Computed values

When a surface Mo atom (bonded to O and 10 Mo, and to I of the adsorbate; 1.1 Å below the adsorbate-free surface's top heavy atom) beside intact adsorbed SiH2I2 on Mo(110), with half a layer of O in threefold hollows (2×1) (coverage 0.89 per nm²) is calculated with r²SCAN ΔSCF on r²SCAN+rVV10 geometries (remark: its lab check passed, but had no case like this; at best metastable, as a reacted form is lower), the core-level Mo 3d5/2 binding energy (from the Fermi level, calibrated to one measured line) is 228.07 eV, the core-level Mo 3d5/2 binding-energy shift (relative to the substrate's own line) is 0.18 eV, the initial-state part of the Mo 3d5/2 shift (relative to the substrate's own line) is 0.33 eV and the final-state (screening) part of the Mo 3d5/2 shift (relative to the substrate's own line) is -0.15 eV.
We ran DFT (r2SCAN) on an In(Ga) center in beta-Ga2O3 (4i Wyckoff site, 6 O neighbours, mean distance 2.00 Å) (remark: this charge state isn't settled) and found that its distance from the In atom to its nearest neighbour, O (charge +1) is 2.07 Å and its displacement of the In atom from the lattice site (charge +1) is 0.07 Å.
When the gas-phase reaction Ru(CH2CHCH2)2(cod) → Ru(CH2CHCH2)2 + cod (cod: 1,5-cyclooctadiene) is calculated with a collision-limit estimate on r²SCAN-D4//PBE0-D3(BJ) with Lindemann falloff (remark: not checked against measurements; a ground state's spin is unsure), the log10 of an upper bound on the rate constant in s⁻¹ (300 °C, in 100 Pa of N2) is -0.1.
We ran DFT (r2SCAN) on an O atom (neighbours In at 2.09 Å (which has 6 O), In at 2.12 Å (4 O), In at 2.16 Å (5 O); 3.0 Å from the defect) at an O vacancy (charge +1; the missing O was bonded to 2 In and 1 Ga; nearest metals Ga at 1.8 Å, In at 2.1 Å, In at 2.4 Å, In at 2.8 Å and Ga at 3.4 Å) in amorphous phase of In-Ga-Zn-O with 2:1:1 cation stoichiometry (remark: not checked against measurements; a learned potential made the glass; this form is never the stable one in HSE06) and found that its isotropic ¹⁷O hyperfine coupling is -44.9 MHz, its principal ¹⁷O hyperfine value (smallest in size) is -33.5 MHz, its principal ¹⁷O hyperfine value (middle in size) is -33.8 MHz and its principal ¹⁷O hyperfine value (largest in size) is -67.4 MHz.
When the removal of one surface atom as GeCl(g) on Ge(100) slab with Cl surface coverage of 6.3 atoms per square nanometre, built from the bare p(2×2) surface with buckled dimers (periodic surface cell, 1.28 nm² in area) is calculated with HSE06//r²SCAN+rVV10 (remark: not checked against measurements; an upper bound), the removal energy (at the easiest site found, with any ligands taken from the surface) is 4.50 eV.
We ran LAK on r²SCAN geometries on an O atom (neighbours Ga at 1.96 Å (which has 4 O), Ga at 1.96 Å (4 O), Zn at 2.13 Å (5 O), In at 2.30 Å (6 O); 2.68 Å from the defect) at an O vacancy (charge +1; the missing O was bonded to 1 In, 1 Ga and 2 Zn; nearest metals In at 1.7 Å, Ga at 2.0 Å, Zn at 2.3 Å, Zn at 2.6 Å and Ga at 3.5 Å) in amorphous InGaZnO4 quenched at 3 K/ps (remark: not checked against measurements; a learned potential made the glass; this form is never the stable one in HSE06) and found that its isotropic ¹⁷O hyperfine coupling is -34.9 MHz, its principal ¹⁷O hyperfine value (smallest in size) is -26.7 MHz, its principal ¹⁷O hyperfine value (middle in size) is -26.8 MHz and its principal ¹⁷O hyperfine value (largest in size) is -51.2 MHz.
When an O atom (bonded to 4 In; 3.10 Å from the defect) at an O vacancy (charge +2; the missing O was bonded to 4 In; nearest metals In at 2.5 Å, In at 2.6 Å, In at 2.6 Å, In at 2.8 Å and In at 3.3 Å) in amorphous In2O3 is calculated with LAK on r²SCAN geometries (remark: such values missed their lab check; a learned potential made the glass), the quadrupole coupling C_Q of ¹⁷O is -1.72 MHz.
We ran optB88-vdW on rev-vdW-DF2 geometries on an ordered monolayer of the phosphonic acid C4H11O3P (R-PO(OH)2 → RPO3* + H2, R = butyl) on (111) face of bare copper (remark: not checked against measurements; a small difference, which magnifies errors; at one density or more, includes a rearrangement of the surface; at one density or more, without spin, though the layer may be magnetic) and found that its reaction energy per added molecule (on going from 4.55 to 5.21 per nm², negative if favourable) is 1.5 eV.
When the reaction NH2* + pyrrole → NC4H4* + NH3 on a-Si3N4 surface bearing 4.3 NH2 groups and 4.3 NH groups per nm² (1.16 nm² of surface per supercell) is calculated with rev-vdW-DF2//r²SCAN+rVV10 (remark: r2SCAN+rVV10 missed its lab check on barriers; its edge-sharing tetrahedra may be unusually reactive; one patch of a glass that a learned potential made; the slab has a lower form), the activation barrier (from the adsorbed state) is 1.57 eV and the transition-state energy (relative to the separated reactants) is 0.85 eV.
We ran transition-state theory on rev-vdW-DF2//r²SCAN+rVV10 on the reaction HfCp2Cl2 → C10H9Cl2Hf* + H* (by C-H scission; HfCp2Cl2 = dichlorobis(cyclopentadienyl)hafnium) at a full inhibitor layer of (dimethylamino)trimethylsilane (bound by SiMe3(NMe2) → SiC5H14N* + ½ H2; 2.0 per nm²) on bare W(110) (1.48 nm² cell, gas at 10 Pa) (remark: not checked against measurements; from a constrained structure, not a true saddle; the inhibitors move aside, over an unknown barrier; the top may be a constrained point on the way into the layer; with estimated vibrations) and found that its Arrhenius activation energy of the reaction from the adsorbed state (250 °C) is 0.70 eV, its log10 of the rate constant of the reaction from the adsorbed state in s⁻¹ (250 °C) is 5.3, its log10 of the reverse rate constant in s⁻¹ (250 °C) is 0.2 and its log10 of the reaction probability per collision (250 °C) is -8.6.
When an unsupported (11-20) nanosheet of 10 cation layers taken from the wurtzite polymorph of GaN (P6_3mc) (biaxially strained by -2%, no adsorbates) is calculated with r²SCAN+rVV10 (remark: not checked against measurements), the effective coordination number in cation layer 1 (counted from the surface, mean of both faces) is 3.0, the effective coordination number in cation layer 2 (counted from the surface, mean of both faces) is 4.0, the effective coordination number in cation layer 3 (counted from the surface, mean of both faces) is 4.0, the effective coordination number in cation layer 4 (counted from the surface, mean of both faces) is 4.0 and the effective coordination number in cation layer 5 (counted from the surface, mean of both faces) is 4.0.
When Cl_O in amorphous In-Ga-Zn-O (In:Ga:Zn = 2:3:1) (charge -1, as a chloride ion, with two electrons trapped near it, with Cl bonded to Ga at 2.50 Å, In at 2.59 Å, Ga at 2.59 Å, In at 2.66 Å) is calculated with DFT (r2SCAN) (remark: a learned potential made the glass; in a larger cell the conduction band may take its electrons), the highest harmonic wavenumber of the defect's atoms, with the host held is 271 cm-1 and the Bader charge of that Cl is -0.66 e.
When the isolated neutral Co–Tl diatomic system (Co → Tl (at rest), vs. E_lab, classical scattering on the repulsive part of V(r), lowest state found) is calculated with scalar-relativistic r²SCAN (remark: not checked against measurements), the nuclear stopping cross section (at 129 eV) is 210 eV Å², the nuclear stopping cross section (at 387 eV) is 399 eV Å², the nuclear stopping cross section (at 1288 eV) is 741 eV Å² and the nuclear stopping cross section (at 3865 eV) is 1240 eV Å².
We ran ωB97M-V//PBE0-D3(BJ) on the gas-phase reaction SiF3Br → SiF2Br + F and found that its bond dissociation enthalpy at 298 K is 663.0 kJ/mol, its Gibbs energy of reaction at 298 K and 1 bar is 616 kJ/mol, its Gibbs energy of reaction at 500 K and 1 bar is 585 kJ/mol and its Gibbs energy of reaction at 700 K and 1 bar is 553 kJ/mol.
When one triplet O2 molecule in a-SiO2 (normal density, bond-switching model) (at one cell's bottleneck, in a ring of 10 Si and 10 O atoms, centred 2.62 Å from the nearest atom of the undisturbed glass, closest contact O to O 2.64 Å, at the transition state) is calculated with r²SCAN+rVV10 (remark: the glass is a bond-switching model; the search can miss sites where the gas takes an electron or reacts), the Bader charge of the molecule is -0.03 e, the share of the free molecule's spin that stays on it is 0.99, the bond length in the molecule is 1.225 Å, the largest displacement of an atom of the glass is 0.12 Å and the strain energy of the glass is 0.08 eV.
We ran dielectric-dependent range-separated hybrid r²SCAN on single Ti adatom on a freestanding 1T-ZrSe2 monolayer (remark: such values missed their lab check) and found that its transition level above valence band (0/-1) is 1.44 eV, its transition level below conduction band (0/-1) is 0.38 eV and its transition level relative to the vacuum level (0/-1) is -5.05 eV.
When thiophene adsorbed on bare TiN(100) (non-dissociative adsorption, θ = 0.86 nm⁻²) is calculated with rev-vdW-DF2, the shortest bond from adsorbate C to surface Ti is 2.28 Å.
We ran RPBE//rev-vdW-DF2 on Rh(CH2CHCH2)(CH2CCH2) adsorbed on Si-terminated MnP-type RhSi(011) (axes b < a < c) (remark: the same calculation in rev-vdW-DF2 missed its lab check) and found that its formation energy (against Rh(s), CH4(g) and H2(g)) is 6.84 eV.
We ran hybrid DFT (HSE06) on an N dangling bond (backed by three Si) with added H near the interface of Si3N4 on Si(111) (in the amorphous Si3N4, 5.1 Å away from interface 1) (remark: one site in one model; a lower structure may be missing; not checked against measurements) and found that its binding energy (positive if bound) relative to interstitial H 5.4 Å into the amorphous Si3N4 (Fermi level at the VBM of Si) is 1.27 eV, its binding energy (positive if bound) relative to interstitial H 5.4 Å into the amorphous Si3N4 (Fermi level at mid-gap of Si) is 1.27 eV and its binding energy (positive if bound) relative to interstitial H 5.4 Å into the amorphous Si3N4 (Fermi level at the CBM of Si) is 0.92 eV.
We ran r²SCAN-D4//ωB97X-D3(BJ) on the dissociative attachment of a free electron to SiF2BrI (gas phase, products SiFBrI⁻ and F) (remark: not checked against measurements) and found that its thermochemical threshold energy at 0 K is 3.52 eV.
We ran hybrid DFT (HSE06) on the Σ27 (115)[1-10] symmetric tilt grain boundary in diamond-cubic C (remark: from thin grains and few k-points, so it can be tenths of an eV off; a lower structure may exist) and found that its calculated band gap is 5.57 eV, its highest occupied level relative to the bulk valence band maximum is -0.41 eV and its lowest empty level relative to the bulk conduction band minimum is -0.19 eV.
When the dissociation of adsorbed CH3OH into adsorbed CH2OH and H on Ir(211) is calculated with harmonic transition-state theory on rev-vdW-DF2 (remark: this method missed its lab check on barriers), the log10 of the forward rate constant in s⁻¹ (200 °C) is 8.7, the log10 of the forward rate constant in s⁻¹ (300 °C) is 9.3, the log10 of the forward rate constant in s⁻¹ (400 °C) is 9.8, the log10 of the backward rate constant in s⁻¹ (300 °C, per site at unit coverages) is 2.3 and the log10 of the reaction probability per collision from the gas (300 °C) is -0.1.
When Ru(acac)3 adsorbed on Ru(0001) precovered with 5.7 NH per nm² (1.59 nm² cell, acac: acetylacetonate) is calculated with optB88-vdW//rev-vdW-DF2 (remark: the same calculation in rev-vdW-DF2 missed its lab check on clean surfaces), the adsorption energy (negative if bound) is -1.84 eV and the change in adsorption energy from the clean surface (positive if weaker) is 1.24 eV.
When the reaction O-AlMe(OiPr)* → O-AlMe(OH)* + MeCH=CH2 (alkene elimination; following O-H* + AlMe2(OiPr) → O-AlMe(OiPr)* + CH4; the grafted Al is bonded to one O and one OH of the surface) on hydroxylated (0001) surface of α-Al2O3 with a bridging OH density of 15.3 nm⁻² (slab model with a 1.37 nm² lateral cell) is calculated with transition-state theory on ωB97M-V//r²SCAN+rVV10 (remark: not checked against measurements), the log10 of the rate constant of crossing the barrier in s⁻¹ (100 °C) is -16.1, the log10 of the rate constant of crossing the barrier in s⁻¹ (200 °C) is -10.0, the log10 of the rate constant of crossing the barrier in s⁻¹ (300 °C) is -6.0 and the log10 of the rate constant of crossing the barrier in s⁻¹ (400 °C) is -3.2.